Computed values

r²SCAN with spin–orbit coupling gives Cs6H3IBr2 [C2/m] a spin splitting of the valence band of 0.00 meV, a valence-band linear Rashba/Dresselhaus spin-splitting coefficient of 0.00 eV Å, a spin-splitting energy ΔE (CB) of 0.00 meV and a conduction band spin splitting parameter αc of 0.00 eV Å. r²SCAN with spin–orbit coupling gives Ba3ZnSb2O9 [P63/mmc] a spin splitting of the valence band of 0.00 meV, a valence-band linear Rashba/Dresselhaus spin-splitting coefficient of 0.00 eV Å, a spin-splitting energy ΔE (CB) of 0.00 meV and a conduction band spin splitting parameter αc of 0.00 eV Å. r²SCAN predicts that Ni₄Rh₃Cu [#139] has a magnetic moment of 0.79 μ_B/atom. r²SCAN gives La12Co6Bi [Im-3] a N_5d(EF) of La in states/(eV·La atom) of 0.57, a N_4f(EF) of La in states/(eV·La atom) of 0.054, a N_3d(EF) of Co in states/(eV·Co atom) of 0.39, a N_6s(EF) of Bi in states/(eV·Bi atom) of 0.026 and a N_6p(EF) of Bi in states/(eV·Bi atom) of 0.14. r²SCAN+U+rVV10 predicts that MnAl2Br2Cl6 [C2/m] has a hole effective mass at 4° from [101̄] of 23 m_0 and a hole eff. mass (b direction) of 25 m_0. r²SCAN+U gives Na₃CeI₆ [#5] a nearest-neighbour bond length d(Ce–I) of 3.16 Å and a nearest-neighbour bond length d(Na–I) of 3.20 Å. HSE predicts that NiRhS₄ [#14] has a calculated minimum direct energy gap of 0.45 eV. r²SCAN predicts that TaCr₂B₆ [#191] has a calculated electronic band gap Eg with SOC included of 0.00 eV.